DFT results

[rev-vdW-DF2] Mn2Sb2O5 (space group P-3m1), at 3 GPa: change in cell volume = -3.911 %
[DFT (LDA)] Sc3AlB2N6 (space group Cm): ΔE_f = -1.60 eV/atom